First-principles data

rev-vdW-DF2 run on reaction RhHCl₂* + H* → RhCl₂* + H₂* on the Rh(111) surface (remark: this method puts whole depositions too far uphill) finished: ΔE_r (each adsorbed species calculated separately) = 0.43 eV
vdW-DF2 run on H adatom on clean TaC(100), adsorbate loading of 0.78 per nm² finished: shortest H-Ta bond length between adsorbate and surface = 1.82 angstrom
RPBE ΔSCF on r²SCAN+rVV10 geometries run on bare Pnma-NiSi(010) (shortest cell edge along b), Mo atom (in F5Mo; bonded to 5 F, and to Si and Ni of the surface) of reacted MoF6 (split into F4Mo (on Ni and Si) and 2 × F (on Si)), coverage = 0.89/nm2 (remark: not checked against measurements; the thin slab distorts; the surface is metastable, as it has a lower form; other products may be lower; less sure for a transition metal in a compound) finished: Mo 3d5/2 binding energy shift relative to Mo bonded to 6 F in gas-phase MoF₆, with the work function of the adsorbate-free surface added = -9.17 eV
r2SCAN run on low-density a-InGaZnO₄ (ρ = 5.53 g/cm³), Zn atom (neighbours O at 1.96, 1.99, 2.02 and 2.04 Å; nearest metal In at 2.99 Å; 2.67 Å from the defect) at interstitial H (charge +1; as a hydroxyl; nearest metals Zn at 2.4 Å, Zn at 2.5 Å, Zn at 2.7 Å, In at 3.1 Å and Ga at 3.4 Å) (remark: not checked against measurements; a learned potential made the glass; includes a lasting rearrangement of the glass; without the cell's charged background, about 0.2 eV higher per unit of positive charge; with the core hole its sign may differ) finished: initial-state chemical shift of the Zn 1s binding energy from its mean in the defect-free film = 0.05 eV, initial-state Zn 1s core-level binding energy shift relative to the same atom in the defect-free structure = -0.22 eV
RPBE//rev-vdW-DF2 run on Ti(C₆H₆)₂* → Ti(C₆H₆)* + C₆H₆* on Al-terminated Al₃Ti(110) (remark: this method puts whole depositions too far uphill) finished: ΔE_r (each adsorbed species calculated separately) = -1.24 eV
r²SCAN+rVV10 run on a-HfO₂ slab with 6.7 surface OH per nm², reaction O-[C4H12NSi]* + Hf(OtBu)4 → O-Hf(OtBu)3* + [C4H12NSi]OtBu (Hf(OtBu)4 = tetrakis(tert-butoxo)hafnium) at a full inhibitor layer of bis(dimethylamino)dimethylsilane (bound by SiMe2(NMe2)2 + H* → SiC4H12N* + C2H7N; 1.7 per nm²), less one molecule per cell,, 1.19 nm² supercell (remark: not checked against measurements; crowded by its periodic images; from a constrained structure, not a true saddle; one patch of a glass that a learned potential made) finished: activation barrier from the adsorbed state = 1.30 eV
B2GP-PLYP-D3(BJ)//ωB97X-D3(BJ) run on gas-phase EI fragmentation MoFCl₂ + e⁻ → [MoFCl]⁺ + Cl + 2e⁻ (remark: not checked against measurements) finished: minimum energy thermochemically required for the reaction at 0 K = 12.75 eV
RPBE//r²SCAN+rVV10 run on bare W(110), reaction MeSO3H → CH3O3S* + H* (by C-H scission; MeSO3H = methanesulfonic acid), 1.13 nm² cell (remark: r2SCAN+rVV10 missed its lab check on barriers; a lower path may exist) finished: transition-state energy referenced to the reactants at infinite separation = 0.66 eV
rev-vdW-DF2 run on cyclo[CH2CH2CH2CH2CH2] adsorbed on Si-terminated ZrSi2(021) (axes c < a < b) finished: longest C-C bond length in the adsorbate = 1.56 angstrom
ωB97X-D3(BJ) run on gaseous SiMe2(NEt2), name: (diethylamido)dimethylsilicon finished: energy of zero-point vibrations = 5.841 eV
r²SCAN-D4//ωB97X-D3(BJ) run on dissociation of POF₂ into PF₂ and O in the gas phase (remark: not checked against measurements) finished: 0 K bond dissociation energy = 5.32 eV
HISS run on wurtzite aluminum nitride [P6₃mc], H in an interstitial position (Hᵢ), spin-polarized, total moment 0 μB at charge state +1 and 1 μB at charge state 0, not the lowest-energy structure but a metastable one at charge state +1 (remark: one charge is never the lowest (negative U)) finished: configuration coordinate displacement ΔQ for the +1/0 transition = 1.91 amu^½ Å, max. atomic displacement, +1/0 = 1.00 angstrom
rev-vdW-DF2//r²SCAN+rVV10 run on atomic N adsorbed on α-quartz SiO2(0001) with 9.7 geminal silanols per nm², adsorbate loading of 0.70 per nm² (remark: the same calculation in r2SCAN+rVV10 missed its lab check; at best metastable, as a reacted form is lower in r2SCAN+rVV10) finished: adsorption energy, defined as E(adsorbate/surface) − E(surface) − E(free adsorbate) = -0.10 eV, E_ads (vs. ½ N₂) = 5.06 eV
harmonic transition-state theory on rev-vdW-DF2 run on CH₃NH₂(ads) → CH₃(ads) + NH₂(ads) on hexagonal MoSi₂(10-11) (Si termination) (remark: this method missed its lab check on barriers) finished: log10(k_f/s⁻¹) at 200 °C = -8.3, log10(k_f/s⁻¹) at 300 °C = -4.6, log10(k_f/s⁻¹) at 400 °C = -2.0, log10 of the site-normalized backward rate constant in s⁻¹ at unit coverages, 300 °C = -14.4, log10 of the reactive sticking coefficient at 300 °C = -11.1
r²SCAN ΔSCF on r²SCAN+rVV10 geometries run on Ru(0001), with a quarter layer of O in hcp hollows (2×2), C atom (bonded to H and 2 C, and to Ru of the surface; C-C 1.42 to 1.46 Å, C-surface Ru 2.36 Å) of intact adsorbed thiophene, coverage 0.99 per nm² (remark: its lab check passed, but had no case like this; partly dissociated, with a bond stretched by over 18%; a bond of the surface opens) finished: BE(C 1s) relative to the Fermi edge with single-line experimental calibration = 284.43 eV
scalar-relativistic Hartree-Fock run on isolated neutral P–Os atom pair, lowest potential curve found, separated-atom asymptote set to zero (remark: not checked against measurements; lacks spin-orbit coupling, which matters here) finished: interaction potential at an internuclear distance of 0.9 Å = 199.9 eV, interaction potential at an internuclear distance of 1 Å = 125.6 eV, interaction potential at an internuclear distance of 1.1 Å = 79.19 eV, interaction potential at an internuclear distance of 1.2 Å = 50.42 eV, interaction potential at an internuclear distance of 1.3 Å = 31.98 eV, interaction potential at an internuclear distance of 1.4 Å = 19.56 eV
r²SCAN+rVV10 run on bare molybdenum(110), reaction Et2S → C2H5S* + C2H5* (Et2S = diethyl sulfide), 1.12 nm² supercell finished: QTAIM charge of the reacting Mo atom at the transition state = 0.24 e, QTAIM charge of the reacting S atom at the transition state = -0.56 e, QTAIM charge of the reacting C atom at the transition state = -0.20 e
transition-state theory on rev-vdW-DF2//r²SCAN+rVV10 run on bare platinum(111), reaction [C4H9S]* + MoO2Cl2 → Cl* + [C4H9S]MoO2Cl at a full inhibitor layer of butanethiol (bound by BuSH → C4H9S* + ½ H2; 5.4 per nm²), less one molecule per cell,, cell footprint 1.67 nm², gas pressure set to 10 Pa (remark: not checked against measurements; from a constrained structure, not a true saddle; the adsorbed precursor is ionized, so this holds only at about one per cell; the products lie above the transition state; the top may be a constrained point on the way into the layer; with estimated vibrations) finished: Arrhenius activation energy referenced to the adsorbed state at 400 °C = 1.00 eV, log k (base 10, k in s⁻¹) for the surface reaction from the adsorbed state at 400 °C = 4.7
HSE06 run on diamond cubic silicon [Fd-3m], Pd on a lattice site (Pd_Si), energetically preferred configuration in each charge state (remark: the spin is unsure) finished: defect level E(+1/0) − E_v, hydrostatic strain with ΔV/V₀ = -1.5% = 0.319 eV, defect level E(+1/0) − E_v, hydrostatic strain with ΔV/V₀ = +1.5% = 0.339 eV, (+1/0) transition level above the valence band maximum under -2% biaxial (001) in-plane strain, for the lowest-energy orientation = 0.020 eV, (+1/0) transition level above the valence band maximum under +2% biaxial (001) in-plane strain, for the lowest-energy orientation = 0.104 eV, CTL (+1/0) from the valence band edge at -1% strain, [110] uniaxial loading, most favourable orientation = 0.204 eV, CTL (+1/0) from the valence band edge at +1% strain, [110] uniaxial loading, most favourable orientation = 0.271 eV
r²SCAN+rVV10 run on amorphous Al2O3 with 7.2 OH per nm², reaction O-H* + Hf(NMe2)4 → O-Hf(NMe2)3* + HNMe2 (Hf(NMe2)4 = tetrakis(dimethylamido)hafnium) at a full inhibitor layer of (dimethylamino)trimethylsilane (bound by SiMe3(NMe2) + H* → SiC3H9* + C2H7N; 2.7 per nm²), 1.11 nm² cell (remark: not checked against measurements; one patch of a glass that a learned potential made; the slab has a lower form) finished: transition-state energy referenced to the reactants at infinite separation = 1.15 eV, activation barrier from the adsorbed state = 1.95 eV, reaction energy from the separated reactants to the adsorbed products = 0.66 eV, energy of the separated products relative to the separated reactants = 0.79 eV
r2SCAN run on interstitial H in non-crystalline Ga-Zn oxide of metal ratio Ga:Zn = 5:1, -1 charge state, OH with O bonded to Ga×2 (1.92/2.17 Å), d(H···O) = 2.01 Å to the next O (remark: a learned potential made the glass; this method's wavenumbers just missed their lab check) finished: harmonic wavenumber of the O–H stretching mode = 3559 cm-1, O-H bond length = 0.974 angstrom, net charge on H by Bader partitioning = 0.59 e
r²SCAN on r²SCAN+rVV10 geometries run on bare β-Si3N4(0001), surface N atom (bonded to H and 2 Si; 0.3 Å below the adsorbate-free surface's top heavy atom) beside reacted PH3 (split into PH2 (on Si) and H (on N)), coverage 0.67 per nm² (remark: the surface is metastable, as it has a lower form; other products may be lower) finished: Bader charge on N in the ground state = -1.97 e, atoms-in-molecules (AIM) charge on N with the core vacancy present and its charge counted = -1.60 e
harmonic transition-state theory on RPBE//rev-vdW-DF2 run on SiClF₃(ads) → SiF₃(ads) + Cl(ads) on Si-terminated IrSi(011) (axes b < a < c) finished: log10 of the site-normalized backward rate constant in s⁻¹ at unit coverages, 300 °C = -5.8, log10 of the reactive sticking coefficient at 300 °C = -13.2
r²SCAN+rVV10//rev-vdW-DF2 run on CH₃C* → CH₂C* + H* on Al/Ir-terminated IrAl(110) (remark: not checked against measurements) finished: ΔE_r (each adsorbed species calculated separately) = 0.01 eV
HSE06 run on β-Ga2O3 [C2/m], W on Ga's site, in its lowest form at each charge (remark: not checked against measurements) finished: P_min (q = +3, E_F at VBM), lowest principal value of the elastic dipole tensor P_ij (P > 0 for expansion) = 3.7 eV, P_2 (principal elastic dipole components ordered P_1 ≤ P_2 ≤ P_3, positive = expansive), q = +3, E_F = E_VBM = 10.7 eV, P_1 in the +3 charge state for E_F = E_v (elastic dipole principal values ordered P_1 ≥ P_2 ≥ P_3, positive for dilatation of the crystal) = 11.1 eV
PBE0-D3(BJ)//ωB97X-D3(BJ) run on dissociative attachment process e + TaCl₂Br₃ → Br + TaCl₂Br₂⁻ in the gas phase (remark: not checked against measurements) finished: minimum energy thermochemically required for the reaction at 0 K = 0.99 eV
r2SCAN run on ferroelectric orthorhombic zirconia, Ru in an interstitial position (Ruᵢ) (remark: the spin is unsure; a lower state may be missing; this charge state isn't settled) finished: Ru site-projected magnetic moment inside the PAW augmentation sphere, defect charge +5 = 1.86 μ_B, Ru site-projected magnetic moment inside the PAW augmentation sphere, defect charge +4 = 1.37 μ_B, Ru site-projected magnetic moment inside the PAW augmentation sphere, defect charge +3 = 0.75 μ_B
PBEsol run on perovskite SrTiO₃ supercell of 4 formula units with 1 Ti replaced by W and 1 Sr removed, lowest-energy configuration found, zero stress, space group P1 (remark: not checked against measurements) finished: lowest zone-center optical phonon frequency of the 19-atom cell without LO-TO splitting = 59 cm-1, frequency of the hardest optical Γ mode in the 19-atom cell with no LO-TO correction = 902 cm-1
ωB97M-V//ωB97X-D3(BJ) run on gas-phase ion-pair formation e⁻ + ZrCl2(NEt2) → ZrCl2⁻ + NEt2⁺ (rearranged) + e⁻ (remark: not checked against measurements) finished: minimum energy thermochemically required for the reaction at 0 K = 7.62 eV
r²SCAN+rVV10 run on F-terminated TiN(111) (a full F monolayer on the sites of the next N layer), reaction F* + BuSH → SBu* + HF (BuSH = butanethiol), 0.93 nm² supercell (remark: this method missed its lab check on barriers) finished: activation barrier from the adsorbed state = 1.41 eV, transition-state energy referenced to the reactants at infinite separation = 0.96 eV
PBE0-D3(BJ) on r²SCAN+rVV10 geometries run on MgSiO₃ in the amorphous state, reaction Mg-O + HF → Mg-F + H-O of one molecule with one Mg-O bond, at one 2.02 Å bond picked for a low product, with the attacked Mg bonded to 5 O, and the leaving O to 1 Si and 2 Mg at angles of 91° and 137° to the bond (remark: a learned potential made the glass; a higher saddle may lie on the way) finished: theoretical E_g(Γ) at the transition state = 6.19 eV
harmonic transition-state theory on rev-vdW-DF2 run on Mo(NH)Cl* dissociation to MoCl* + NH* on β-Mo₂N(001) (Mo/N termination) (remark: this method missed its lab check on barriers) finished: log10(k_f/s⁻¹) at 200 °C = -0.6, log10(k_f/s⁻¹) at 300 °C = 1.9, log10(k_f/s⁻¹) at 400 °C = 3.6, log10 of the site-normalized backward rate constant in s⁻¹ at unit coverages, 300 °C = 5.9